[r2SCAN meta-GGA] Pd6Pt2Sn [C2/m]: reflectance (450 nm) = 60 %, reflectance (550 nm) = 65 %, reflectance (633 nm) = 69 %, reflectance (650 nm) = 69 %
[r2SCAN meta-GGA] Rh3AuB [R-3m]: reflectance (450 nm) = 58 %, reflectance (550 nm) = 66 %, reflectance (633 nm) = 68 %, reflectance (650 nm) = 68 %